We ran PBEsol ΔSCF on HSE06 geometries on an O atom (bonded to 2 Ga at 1.88 to 1.89 Å, 1 Zn at 2.04 Å and 1 In at 2.21 Å; 2.6 Å from the defect's centre; 2.2 Å into the amorphous InGaZnO4 from the interface) at an O vacancy with added F (charge +1; 4.0 Å into the amorphous InGaZnO4 from the interface) in a stack of amorphous SiO2 on amorphous InGaZnO4 (model 2) (remark: atoms' shifts narrowly missed their lab check; one small model of the interface; includes a wider rearrangement of the stack; atoms move off their sites) and found that its core-level shift (CLS) of O 1s from its mean binding energy inside the pristine (defect-free) amorphous InGaZnO₄ is 0.99 eV, its O 1s binding energy shift due to initial-state effects, relative to the line averaged over the interior of the amorphous InGaZnO₄ before the defect is introduced is 0.72 eV and its final-state relaxation component of the oxygen 1s photoemission shift from the average line inside the amorphous InGaZnO₄ before the defect is introduced is 0.27 eV. When an O atom (bonded to 1 H at 0.96 Å and 2 Hf at 2.13 Å; bonded to the added H; 1.6 Å into the amorphous HfO2 from the interface) at an O vacancy with added H (charge +3; 0.9 Å into the amorphous HfO2 from the interface) in a stack of amorphous HfO₂ film on a monolayer of WSe₂ is calculated with HSE06 ΔSCF on HSE06+D3(BJ) geometries (remark: atoms' shifts narrowly missed their lab check; one small model of the interface; includes a wider rearrangement of the stack; an unsure alignment; atoms move off their sites; the passivant doesn't stay bonded at the defect), the O 1s core-level shift relative to the same atom in the defect-free structure is 2.91 eV.